First-principles data

ordered Sc2Hf1.5Zr1.5Co2 [P-1, no. 2]
functional: HSE12
remark: doubtful: it includes the strain energy of another functional's geometry
mixing enthalpy with respect to C2/m Sc2Zr3Co2 and C2/m Sc2Hf3Co2: -0.516 meV atom⁻¹